DFT results

SevenNet-l3i5 (machine-learned potential) run on Y2C3N6 (C2/m), uniaxial strain ε = -1% along [010] finished: elastic strain energy = 0.371 meV atom⁻¹, axial stress under uniaxial loading (tensile positive) = -0.914 GPa
DFT (LDA) run on ZnBiNO (P4/nmm), P = 12 GPa finished: cell volume per atom = 12.3 A^3/atom
PET-OMat-S (machine-learned potential) run on ZrTiPd2Si4 (Pm), +1.5% biaxial strain in the (001) plane finished: cell volume per atom = 15.9 A^3/atom
DFT-r2SCAN run on Bi8Te3 (R-3m) finished: ΔHf = -0.12 eV/atom
SevenNet-l3i5 (machine-learned potential) run on Cd5SnS5Te (P3m1) finished: ΔHf = -0.41 eV/atom
DFT-PBEsol run on Hf2Ti2Mn3Ir (Pmmm), under biaxial strain of +1.6% in the (100) plane finished: electronic density of states near the Fermi level (within about 0.2 eV) = 0.794 states/eV per atom, spin polarisation near the Fermi level = -45.11 %, highest spin moment of any atom = 0.626 Bohr magnetons, elastic strain energy = 8.195 meV atom⁻¹, average in-plane stress (σxx + σyy)/2 (tensile > 0) = 5.528 GPa
DFT-PBEsol run on ordered Ti4Si0.5Ge0.5C2S (Imm2) finished: electronic density of states near the Fermi level (within about 0.4 eV) = 0.348 states/eV per atom
DFT-r2SCAN run on Ba2MgZnN (P4/mmm) finished: crystallographic density Dx = 4.555 g/cm^3, mean nearest-neighbour distance = 2.692 Å, lattice parameter a = 5.786 Å, c = 4.121 Å, mean Mg-site bond distance (CN = 2) = 2.060 Å
DFT-PBEsol run on NiSeO3 (Pnma), under biaxial strain of -4.5% in the (001) plane (remark: not the ground state) finished: reciprocal of the direction-averaged inverse hole effective mass = 1.618 m_0, highest spin moment of any atom = 1.566 Bohr magnetons, elastic strain energy = 26.45 meV atom⁻¹, average in-plane stress (σxx + σyy)/2 (tensile > 0) = -9.500 GPa [experimental value: unstrained NiSeO3 (perovskite, Pnma): ordered moment = 2.11 μB (for Ni, 2.3 K, neutron powder diffraction)]
DFT-PBEsol run on Pd3Fe7 (C2/m), spins alternating (010) planes finished: net magnetic moment μ = 0.00 Bohr magnetons per atom
MS2 run on TlMgSbBr6 (P-31m) finished: average electron effective mass = 0.84 m_0
SevenNet-0 (machine-learned potential) run on VMnCoPt (Pmmm) (remark: doubtful: it relaxed to a cell whose proportions differ from the given one's by over 8%) finished: Voigt–Reuss–Hill shear modulus = 39.69 GPa, aggregate Young's modulus Y (VRH) = 110.0 GPa, νH = 0.385, speed of sound (longitudinal, polycrystalline) = 4.366 km/s, transverse sound velocity vt of the polycrystalline aggregate = 1.888 km/s, Debye temperature from elastic constants = 267.2 K
HSE06+D3(BJ) run on C7H3F2As (P21/m) finished: calculated band gap = 2.97 eV
DFT-r2SCAN run on InGa2P2Sb (Imm2), under biaxial strain of +1.5% in the (010) plane finished: lattice parameter a = 4.140 Å, unit-cell edge length b = 12.31 Å, c = 5.905 Å, crystallographic density Dx = 4.832 g/cm^3, mean nearest-neighbour distance = 2.455 Å, d_min(Sb–first shell) = 2.646 Å
SCAN run on La3SnN2 (I4/mmm), lattice parameters set to La3SnO2 values finished: electronic density of states near the Fermi level (within about 0.2 eV) = 0.514 states/eV per atom
r2SCAN+rVV10 run on trigonal Ge2Bi2Te5, under biaxial strain of -1.6% in the (0001) plane finished: cell volume per atom = 30.7 A^3/atom